TlSm (Pm3̄m, No. 221), (111) slab, terminated by Sm over Tl and, on the other side, terminated by Tl over Sm / DFT-r2SCAN / mean surface energy 0.97 J/m² / mean tensile surface stress averaged over directions 1.2 N/m
Co2TiGa (Fm-3m), (111) surface, ending in Ti over Co and, on the other side, ending in Co over Ga / DFT-r2SCAN / mean surface energy 2.67 J/m² / mean tensile surface stress averaged over directions 2.2 N/m
Fe₄TmB (P6/mmm, No. 191), (101̄1) slab, terminated by Fe over Fe and 2 Fe and, on the other side, terminated by Tm over Fe / DFT-r2SCAN / mean surface energy 2.34 J/m² / mean tensile surface stress averaged over directions 0.8 N/m
Hf₃GeO₈ (I4̄2m, No. 121), (112) slab, terminated by 2 O over O and, on the other side, terminated by O over O and 2 O / DFT-r2SCAN / mean surface energy 1.45 J/m² / filled surface states above valence top 0.36 eV / empty surface states below conduction bottom 0.60 eV / mean tensile surface stress averaged over directions 4.2 N/m
Al₄CoMn₃ (P4/mmm, No. 123), (001) slab, terminated by Al over Mn, Al and Co and, on the other side, terminated by Mn over Al, Mn and Al / DFT-r2SCAN / mean surface energy 1.94 J/m² / mean tensile surface stress averaged over directions 0.3 N/m
SrPd5 (P6/mmm), (10-11) surface, ending in SrPd2 over Pd and, on the other side, ending in Pd over Pd and Pd / DFT-r2SCAN / mean surface energy 1.45 J/m² / mean tensile surface stress averaged over directions 1.3 N/m
Sn₂La₆Si (Amm2, No. 38), (001) slab, terminated by 2 La over 2 Sn and, on the other side, terminated by La over 2 La / DFT-r2SCAN / mean surface energy 0.79 J/m² / mean tensile surface stress averaged over directions 1.1 N/m
Zn₂₀Fe₂Zr (Fd3̄m, No. 227), (100) slab, terminated by Zn (out of Fe₂Zn₂) over 4 Zn and, on the other side, terminated by Zn over Fe₂Zn (out of Fe₂Zn₂) and Zn / DFT-r2SCAN / mean surface energy 1.40 J/m² / mean tensile surface stress averaged over directions 0.9 N/m
Pt₂CoCr (P4/mmm, No. 123), (100) slab, terminated by CrPt over CoPt and, on the other side, terminated by CoPt over CrPt / DFT-r2SCAN / mean surface energy 2.23 J/m² / mean tensile surface stress averaged over directions 1.9 N/m
thiospinel Ir₂CuS₄, (100) slab, terminated by Cu over 2 S and, on the other side, terminated by 2 S over 2 Ir / DFT-r2SCAN / mean surface energy 0.92 J/m² / mean tensile surface stress averaged over directions -0.8 N/m
Fe₇Ta₆ μ phase, (101̄1) slab, terminated by Ta over 2 Fe and, on the other side, terminated by Ta over Fe / DFT-r2SCAN / mean surface energy 2.95 J/m² / mean tensile surface stress averaged over directions 2.1 N/m
LaRhSi3 (I4mm), (101) surface, ending in half a plane of La over Si / DFT-r2SCAN / mean surface energy 1.39 J/m² / mean tensile surface stress averaged over directions 1.9 N/m
Fe2Ga3 (P-3m1), (10-10) surface, ending in FeGa over FeGa and, on the other side, ending in Ga over FeGa / DFT-r2SCAN / mean surface energy 1.45 J/m² / mean tensile surface stress averaged over directions 0.9 N/m
ScPd2Pb (Fm-3m), (111) surface, ending in Sc over Pd and, on the other side, ending in Pd over Pb / DFT-r2SCAN / mean surface energy 1.25 J/m² / mean tensile surface stress averaged over directions 1.0 N/m
LaMgAg (P-62m), (11-21) surface, ending in half a plane of Mg over half a plane of Ag and La and, on the other side, ending in half a plane of Ag over half a plane of Mg and 2 Ag / DFT-r2SCAN / mean surface energy 0.91 J/m² / mean tensile surface stress averaged over directions 0.4 N/m
Be₂₂W (Fd3̄m, No. 227), (110) slab, terminated by a half-occupied layer of Be over 2 Be and 2 Be and, on the other side, terminated by a half-occupied layer of Be over 5 Be / DFT-r2SCAN / mean surface energy 2.49 J/m² / mean tensile surface stress averaged over directions 2.0 N/m